Simulation summary

We ran B2GP-PLYP-D3(BJ)//ωB97X-D3(BJ) on the reaction Zr(OH)4(g) + e⁻ → Zr(OH)3⁺(g) + OH⁻(g) + e⁻ (remark: not checked against measurements) and found that its thermodynamic threshold energy at 0 K is 10.01 eV.

We ran B3LYP-D4/C-PCM with 12 explicit outer waters on aqueous-phase [Y(H3SiO4)(H2O)7]2+ (dodecahedral, singlet, ligand bound by 1 O, protonated at O ×3; ligand, in any protonation state: silicate) and found that its mean coordination bond length ⟨Y–O_lig⟩ is 2.252 Å, its ⟨r(Y–OH2)⟩ is 2.458 Å, its number of hydrogen bonds donated to outer-sphere water molecules is 13 and its number of H-bonds accepted by the solute from the outer waters is 7.

When w-ZnO with 4.17% In and 2.08% compensating vacancies on the cation sublattice (no applied stress, one SQS realization with cell contents Zn45In2O48) is calculated with r2SCAN+rVV10 (remark: not checked against measurements), the static dielectric constant in the c-plane, strain-clamped is 8.95 and the ε_∥(0) for E ∥ c at fixed strain is 11.05.

We ran HSE06 on r2SCAN geometries on a Zn atom (bonded to 4 O at 1.91 to 2.04 Å) in amorphous InGaZnO4 quenched at 3 K/ps (non-defective cell, melt-quench realization 2) (remark: such values missed their lab check; a learned potential made the glass) and found that its C_Q (e²qQ/h) of ⁶⁷Zn is 19.0 MHz.

We ran r2SCAN+rVV10 on tetragonal (P42/nmc) HfO2 with Sn on 6.25% of the cation sites (clamped to the polar phase's (111) plane at 0% biaxial strain, in its own lowest orientation, one quasi-random Hf30Sn2O64 cell) (remark: not checked against measurements; the tetragonal cell is distorted, and is tetragonal only on average) and found that its one third of the trace of the optical dielectric tensor is 4.71.

We ran PBE0-D3(BJ)//ωB97X-D3(BJ) on the gas-phase dissociative ionization e⁻ + ZnMePh → ZnPh + CH3⁺ + 2 e⁻ (remark: not checked against measurements) and found that its thermodynamic threshold energy at 0 K is 13.04 eV.

When O on N's site in beta-Si3N4 (P63/m) (2c (on the threefold axis) N site, charge +1, no free-carrier scattering, 1e20 defects/cm³, averaged over directions) is calculated with HSE06 (partly with r2SCAN force constants) + T-matrix and Boltzmann transport (remark: the same calculation in r2SCAN missed its lab check on dopants that give free carriers; this method makes the pure crystal's conductivity far too high), the LTC at 300 K with the defect modelled solely by its mass difference ΔM is 203 W m⁻¹ K⁻¹.

When the elementary step (CH3)3CNH2* + * → (CH3)3CNH* + H* on W(110) is calculated with harmonic transition-state theory on r2SCAN+rVV10//rev-vdW-DF2 (remark: the same calculation in rev-vdW-DF2 missed its lab check on barriers), the log10 of the forward rate coefficient in s⁻¹ at 200 °C is 6.3, the log10 of the forward rate coefficient in s⁻¹ at 300 °C is 7.4, the log10 of the forward rate coefficient in s⁻¹ at 400 °C is 8.2, the log10 of the reverse rate constant in s⁻¹ at 300 °C, per site at unit coverages is -2.2 and the log10 of the reactive sticking probability at 300 °C is 0.0.

When a Zn atom (bonded to 4 O; 2.24 Å from the defect) at interstitial H (charge +1; as a hydroxyl; nearest metals Zn at 2.2 Å, Ga at 2.5 Å, Ga at 2.8 Å, Zn at 2.8 Å and In at 3.0 Å) in amorphous multicomponent oxide with In, Ga and Zn cations in a mole ratio of 3:1:2 is calculated with HSE06 on r2SCAN geometries (remark: such values missed their lab check; a learned potential made the glass; the sign means little, as η is near 1), the C_Q (e²qQ/h) of ⁶⁷Zn is -19.5 MHz.

When the gas-phase dissociative ionization e⁻ + SnMe3I → SnMe2I⁺ + CH3 + 2 e⁻ is calculated with B2GP-PLYP-D3(BJ)//ωB97X-D3(BJ) (remark: not checked against measurements), the thermodynamic threshold energy at 0 K is 9.58 eV.

We ran rev-vdW-DF2//r2SCAN+rVV10 on the reaction hexyne → C6H9* + H* (by C-H scission; hexyne = 3-hexyne) on bare cobalt(0001) (supercell area of 0.84 nm²) (remark: r2SCAN+rVV10 missed its lab check on barriers) and found that its activation energy E_a referenced to the adsorbed state is 0.52 eV and its transition-state energy referenced to the reactants at infinite separation is -2.39 eV.

When a freestanding (110) thin film (t = 1.05 nm) of RhAl (Pm-3m, No. 221) (5-layer slab at 300 K, current in the [001] direction) is calculated with PBEsol + non-self-consistent spin-orbit coupling on rescaled r2SCAN geometries (remark: not checked against measurements), the Sharvin conductance per unit width with E_F shifted by -0.2 eV is 9.44 G₀/nm, the Sharvin conductance per unit width with E_F shifted by -0.1 eV is 9.16 G₀/nm, the Sharvin conductance per unit width with E_F shifted by +0.1 eV is 9.16 G₀/nm and the Sharvin conductance per unit width with E_F shifted by +0.2 eV is 9.14 G₀/nm.

When the reaction 1/2 I2(g) → I(surface) on initially clean Cu(110) after adsorption of 8.4 I atoms per nm² (cell area 0.72 nm²) is calculated with RPBE//r2SCAN+rVV10 (remark: r2SCAN+rVV10 missed its lab check; a rebuilt layer, which a real surface needn't reach), the mean ΔE_rxn from zero up to this coverage is -0.84 eV and the coverage-averaged reaction energy, 5.6 nm⁻² → this coverage is 0.13 eV.

We ran optB88-vdW//rev-vdW-DF2 on the reaction TiBr4* + SiH3* → TiBr3* + SiH3Br* on Si-terminated C49-TiSi2(021) (axes a < c < b) (remark: the same calculation in rev-vdW-DF2 missed its lab check; the barrier may be too low, as DFT didn't follow the whole path; a lower minimum lies just before the saddle; DFT didn't follow the whole path) and found that its reaction barrier referenced to the separately adsorbed reactants is 0.88 eV.

When an adatom of Ga on free-standing monolayer GaTe is calculated with HSE06, the q at E_F = E_VBM + E_g/2 is 1 e, the maximum stable defect charge q_max is 1 e and the lowest accessible stable charge state q is 0.00 e.

We ran r2SCAN-D4//PBE0-D3(BJ) on the gas-phase reaction HF → F + H (remark: not checked against measurements) and found that its ΔH_298K of reaction is 555.9 kJ/mol.

When the reaction AsH2C(CH3)3(g) → AsHC(CH3)3* + H* (dissociative adsorption; AsHC(CH3)3 goes to the Al atom and H to the As atom) at two bonded surface atoms (bare Al and bare As) on AlAs(110) clean surface (surface supercell of 1.36 nm²) is calculated with HSE06-D3(BJ)//r2SCAN+rVV10 (remark: r2SCAN+rVV10 missed its lab check on barriers), the E_a (relative to the adsorbed state) is 1.29 eV, the apparent barrier referenced to separated reactants is -0.12 eV and the energy barrier of the reverse step is 0.94 eV.

When the dissociation of adsorbed SiIOCH3 into adsorbed CH3O and SiI on the Si-terminated NbSi2(10-12) surface is calculated with harmonic transition-state theory on rev-vdW-DF2 (remark: this method missed its lab check on barriers; a pose with a barely broken bond is lower; the barrier may be too low, as DFT didn't follow the whole path), the log10 of the reverse rate constant in s⁻¹ at 300 °C, per site at unit coverages is 6.0.

When the C11b MoSi2(110)/F/C11b MoSi2(110) junction with 11.3 F atoms/nm² (bottom layer named first, in-plane close-packed directions parallel) is calculated with r²SCAN (remark: an idealized interface), the net Bader charge of the F normalized to interface area is -10.1 e/nm².

When a C atom (bonded to 2 H, O and C) of intact adsorbed BuOH on clean TiN(100) (coverage = 0.86/nm2) is calculated with RPBE ΔSCF on r2SCAN+rVV10 geometries (remark: its lab check passed, but had no case like this; the hole is probably overscreened in this small cell), the binding energy E_b of the carbon 1s level with respect to the Fermi energy after calibration to one experimental line is 287.79 eV.

When the elementary step AlH2F* + * → AlH2* + F* on Al3Ta(110) with Al termination is calculated with rev-vdW-DF2 (remark: this method missed its lab check; the top lies below the separated reactants or products), the barrier height from the adsorbed reactant to the transition state is 0.61 eV and the E_TS − E(gas-phase reactant) is -1.42 eV.

We ran r2SCAN+rVV10 on rescaled PBEsol geometries on atomic H_ads on the (0001) face of Ru (P6_3/mmc, No. 194) (stepped (01-19), unreconstructed, step type: A (close-packed, square microfacet), step sequence: alternating A/B, avg. terrace width: 10.5 Å, H line density: 1 per 8.1 Å of step, H site: step, bonded neighbors: 2 Ru (step edge)) (remark: not checked against measurements) and found that its relative energy ΔE with respect to the most favorable terrace site is -0.01 eV.

We ran r²SCAN on Si3Ge:In (P-4m2, 12.5% of Ge sites, [In] = 1.5×10²¹ cm⁻³) (ordered alloy, periodically repeated neutral dopants, lattice constants fixed at the undoped r2SCAN values, no SOC) (remark: not checked against measurements) and found that its energy of the conduction valley at 0.33 of the way from Γ to Z relative to the band edge (undoped host) is 0.189 eV and its change on doping in the energy of the conduction valley at 0.33 of the way from Γ to Z relative to the band edge is -0.005 eV.

We ran r2SCAN ΔSCF on HSE06 geometries on an O atom (bonded to 2 Al at 1.75 to 1.84 Å and 1 Hf at 2.28 Å; 0.8 Å into the amorphous Al2O3 from the interface) in a stack of o-Hf0.5Zr0.5O2(100) on a-Al2O3 (remark: atoms' shifts narrowly missed their lab check; one small model of the interface; the alloy is an ordered stand-in; includes this model's interface dipole) and found that its O 1s CLS (ref. mean BE inside o-Hf0.5Zr0.5O2) is 0.53 eV.

When atomic H adsorbed on Rh(111) precovered with 1.9 acac per nm² (1.57 nm² cell, acac: acetylacetonate) is calculated with RPBE//rev-vdW-DF2 (remark: the same calculation in rev-vdW-DF2 missed its lab check on clean surfaces; the clean surface's cell may differ in width), the coverage-induced change in adsorption energy from the clean surface (positive if weaker) is 0.08 eV.

We ran r2SCAN+SOC on Rh5B4 (P6_3/mmc, No. 194) (r2SCAN-optimized geometry) and found that its resistivity–mean free path product for transport along a, constant-λ approximation is 16.7 ×10⁻¹⁶ Ω m², its (ρ₀λ)_c, constant mean free path is 15.1 ×10⁻¹⁶ Ω m² and its ratio λ/⟨σ⟩ of mean free path to direction-averaged conductivity (constant λ) is 16.1 ×10⁻¹⁶ Ω m².

We ran LAK with a full core hole on r2SCAN geometries on an O atom (neighbours Ga at 1.92 Å (which has 5 O), In at 2.15 Å (6 O), In at 2.22 Å (6 O), In at 2.28 Å (6 O)) in amorphous InGaO_x (In/Ga = 1/1) (defect-free, melt-quenched sample 1, broadened by 1 eV, energy scale aligned to the experimental peak of ZnO) (remark: such values missed their lab check; a learned potential made the glass) and found that its O K-edge onset energy (σ = 0.25 Mb) is 531.77 eV, its O K-edge XAS intensity-weighted average energy (IWAE, 528–548 eV) is 538.53 eV, its O K-edge NEXAFS peak position (1st of 3) is 533.8 eV, its O K-edge absorption peak energy (2nd of 3 peaks) is 536.2 eV and its O K-edge XAS peak energy E_peak (3rd of 3) is 539.7 eV.

When WP2 (Cmc21) is calculated with r2SCAN+rVV10//rev-vdW-DF2 (remark: not checked against measurements), the harmonic formation enthalpy at 298 K relative to solid W and black P is -0.420 eV/atom.

When F on O's site in a stack of monoclinic ZrO2(010) between TiN(001) electrodes with 5.5 more O per nm² (10.0 Å from the electrode's outer plane at interface 1, in the monoclinic ZrO2, at a site bonded to 3 Zr, 9.2×10¹³ per cm²) is calculated with LAK (remark: one site in one model; not checked against measurements), the formation energy at the Fermi energy of the electrode, using F2 and O2 molecules as chemical potential references is -0.30 eV.

We ran r²SCAN on a Ga atom (with a share of the trapped electrons; neighbours O at 1.92, 1.92 and 1.93 Å; H at 2.15 Å; nearest metal Ga at 2.44 Å; 1.54 Å from the defect) at an O vacancy holding one H (charge -1; as H on metal; the missing O was bonded to 3 Ga; nearest metals Ga at 1.5 Å, Ga at 1.7 Å, Ga at 1.9 Å, Ga at 3.3 Å and Ga at 3.5 Å) in amorphous GaZnO_x (Ga/Zn = 5/1) (remark: not checked against measurements; a learned potential made the glass; metals trap two of the electrons, and in HSE06 such forms are almost never as stable as charge +1; without the cell's charged background, about 0.2 eV higher per unit of positive charge; with the core hole its sign may differ) and found that its ΔE_B(Ga 1s, initial state) with respect to the pristine-film Ga average is -0.04 eV and its defect-induced initial-state shift in the Ga 1s binding energy of the same atom is -0.03 eV.

We ran HISS on H interstitial near the amorphous SiO2/amorphous InGaZnO4 interface (amorphous SiO2 layer, 6.0 Å away from interface 2, bonded to 1 oxygen when the charge is +1 and to 1 silicon when it is -1) (remark: one site in one model; shallow levels aren't counted; its depth differs with its charge) and found that its thermodynamically stable charge state for all Fermi levels in the gap of amorphous InGaZnO4 is 1 e.

We ran rev-vdW-DF2 with HSE06 band edges on zirconium incorporated on the boron sublattice in zinc-blende BP (F-43m, No. 216) (atoms exchanged with reservoirs of the pure elements) (remark: not converged with the cell's size; not checked against measurements) and found that its defect formation energy with E_F halfway between the VBM and CBM is 4.63 eV and its lowest-formation-energy charge state at midgap is 1 e.